DFT results

Within PBE0-D3(BJ), gaseous Si(GeH3)F3 is found to have a Si-Ge distance (centre to ligand) of 2.355 Å, a Si-F distance (centre to ligand) of 1.581 Å, an intrinsic atomic orbital charge on the central Si of 1.69 e and a Bader charge on the central Si of 2.49 e.
the second transition state for Si–Ge bond cleavage by aqueous F⁻ in the SiGe cluster model SiH(GeH3)F-GeH3 (3 further explicit waters, etchant at 1 mol/L, associative path; at this point: Si-Ge breaks) was studied in B3LYP-D4/C-PCM, where its Si-Ge distance (bond to the leaving group) equals 3.476 Å and its magnitude of the imaginary frequency equals 33 cm-1.
Within B3LYP-D4/C-PCM, the third intermediate in the aqueous cleavage of the Si-Ge bond of SiH3-GeH3 (a cluster model of SiGe) by F⁻ (3 further explicit waters, etchant at 1 mol/L, associative path; at this point: with the bond broken and a new group on the center) is found to have a Si-Ge distance (bond to the leaving group) of 4.929 Å.
Within B3LYP-D4/C-PCM, the second transition state in the aqueous oxidation of the Si-Ge bond of Si(GeH3)2(OH)-GeH3 (a cluster model of SiGe) by HO2⁻ (3 further explicit waters, etchant at 1 mol/L, multistep oxidation; at this point: Ge-O forms, Si-Ge breaks, O-O breaks and H transfer) is found to have a Si-Ge distance (bond to the leaving group) of 2.600 Å and a magnitude of the imaginary frequency of 403 cm-1.
Within B3LYP-D4/C-PCM, the first transition state in the aqueous oxidation of the Si-Ge bond of SiH3-GeH3 (a cluster model of SiGe) by H2O2 (3 further explicit waters, etchant at 1 mol/L, multistep oxidation; at this point: Si-O forms and 2 H transfers) is found to have a Si-Ge distance (bond to the leaving group) of 2.406 Å, a magnitude of the imaginary frequency of 209 cm-1, a Si-O distance (forming bond) of 2.077 Å and an angle between the forming bond and the bond to the leaving group of 84 degrees.
TS1 for Si-Ge hydrolysis of SiH(GeH3)(SiH3)-GeH3 (SiGe cluster model) in water (3 further explicit waters, in pure water, associative path; at this point: Si-O forms and 2 H transfers) was studied in B3LYP-D4/C-PCM, where its Si-Ge distance (bond to the leaving group) equals 2.666 Å, its magnitude of the imaginary frequency equals 470 cm-1, its Si-O distance (forming bond) equals 1.858 Å and its angle between the forming bond and the bond to the leaving group equals 176 degrees.
the second transition state in the aqueous cleavage of the Si-Ge bond of Si(GeH3)(OH)2-GeH3 (a cluster model of SiGe) by HF2⁻ (no further explicit waters, etchant at 1 mol/L, associative path; at this point: Si-Ge breaks) was studied in B3LYP-D4/C-PCM, where its Si-Ge distance (bond to the leaving group) equals 3.213 Å and its magnitude of the imaginary frequency equals 64 cm-1.
Within B3LYP-D4/C-PCM, the third transition state in the aqueous cleavage of the Si-Ge bond of SiH3-GeH3 (a cluster model of SiGe) by OH⁻ (3 further explicit waters, etchant at 1 mol/L, associative path; at this point: H transfer) is found to have a Si-Ge distance (bond to the leaving group) of 4.143 Å and a magnitude of the imaginary frequency of 1288 cm-1.
the first reaction intermediate formed when the HF2⁻ ion cleaves the Si-Ge bond of Si(GeH3)F2-GeH3 (a model cluster for SiGe) in aqueous solution (3 further explicit waters, etchant at 1 mol/L, associative path; at this point: adduct) was studied in B3LYP-D4/C-PCM, where its Si-Ge distance (bond to the leaving group) equals 2.400 Å.
the intermediate in the aqueous oxidation of the Si-Ge bond of SiH-Ge at a corner of a ten-atom cage cut from silicon and capped with H, as on a (111) face, with Si elsewhere (a cluster model of SiGe) by H2O2 (3 further explicit waters, etchant at 1 mol/L, multistep oxidation; at this point: adduct) was studied in B3LYP-D4/C-PCM, where its Si-Ge distance (bond to the leaving group) equals 2.578 Å, its Si-O distance (new bond) equals 1.934 Å and its angle between the new bond and the bond to the leaving group equals 174 degrees.
the third transition state (TS3) on the pathway in which H2F3⁻ attacks Si(GeH3)(OH)2-GeH3 (a cluster representing SiGe) in water and cleaves its Si–Ge bond (3 further explicit waters, etchant at 1 mol/L, associative path; at this point: Si-Ge breaks) was studied in B3LYP-D4/C-PCM, where its Si-Ge distance (bond to the leaving group) equals 3.208 Å and its magnitude of the imaginary frequency equals 35 cm-1.
Within B3LYP-D4/C-PCM, TS1 for Si–Ge cleavage by HF in the SiGe cluster model Si(GeH3)(OH)2-GeH3 in aqueous solution (3 further explicit waters, etchant at 1 mol/L, associative path; at this point: Si-F forms and 2 H transfers) is found to have a Si-Ge distance (bond to the leaving group) of 2.396 Å, a magnitude of the imaginary frequency of 503 cm-1, a Si-F distance (forming bond) of 1.996 Å and an angle between the forming bond and the bond to the leaving group of 83 degrees.
Within B3LYP-D4/C-PCM, the second transition state in the aqueous oxidation of the Si-Ge bond of Si(GeH3)2F-GeH3 (a cluster model of SiGe) by HO2⁻ (3 further explicit waters, etchant at 1 mol/L, multistep oxidation; at this point: Ge-O forms, Si-Ge breaks, O-O breaks and H transfer) is found to have a Si-Ge distance (bond to the leaving group) of 2.547 Å and a magnitude of the imaginary frequency of 418 cm-1.
Within B3LYP-D4/C-PCM, the first intermediate in the aqueous cleavage of the Si-Ge bond of Si(GeH3)(OH)2-GeH3 (a cluster model of SiGe) by HF2⁻ with NH4⁺ (3 further explicit waters, etchant at 1 mol/L, its parts already together, associative path; at this point: adduct) is found to have a Si-Ge distance (bond to the leaving group) of 2.402 Å, a Si-F distance (new bond) of 1.880 Å and an angle between the new bond and the bond to the leaving group of 85 degrees.
Within B3LYP-D4/C-PCM, the first intermediate in the aqueous cleavage of the Si-Ge bond of SiH(OH)2-GeH3 (a cluster model of SiGe) by water (3 further explicit waters, in pure water, associative path; at this point: adduct) is found to have a Si-Ge distance (bond to the leaving group) of 2.405 Å.
Within B3LYP-D4/C-PCM, the second transition state in the aqueous oxidation of the Si-Ge bond of SiH(OH)2-GeH3 (a cluster model of SiGe) by H2O2 (3 further explicit waters, etchant at 1 mol/L, multistep oxidation; at this point: 2 H transfers) is found to have a Si-Ge distance (bond to the leaving group) of 2.428 Å and a magnitude of the imaginary frequency of 543 cm-1.